Cr5Ge3 (I4/mcm): calculated and measured properties

Lattice constant a: calculated: PBEsol 9.199 Å; HSEsol 9.904 Å; rev-vdW-DF2 9.279 Å; LDA 9.121 Å; vdW-DF2 9.637 Å; PBE+D3 9.235 Å; r²SCAN 9.737 Å; HSE06 10.04 Å; BLYP 9.541 Å; RPBE 9.523 Å; r2SCAN0 10.09 Å; PBE0 10.04 Å; BEEF-vdW 9.463 Å; PBE 9.366 Å | measured: 9.427 Å (D8m)
Lattice constant c: calculated: optB88-vdW 4.737 Å; r2SCANh 4.982 Å; vdW-DF2 4.929 Å; PBEsol 4.645 Å; MS2 4.752 Å; HSE06 5.007 Å; r²SCAN 4.964 Å; PBE+D3 4.662 Å; PBE 4.747 Å; vdW-DF3-opt2 4.677 Å; PBE0 4.99 Å; RPBE 4.827 Å; SCAN 4.907 Å; LDA 4.6 Å | measured: 4.78 Å (Cr5Si3 type); 4.783 Å (D8_m (W5Si3 type)); 4.786 Å (D8m)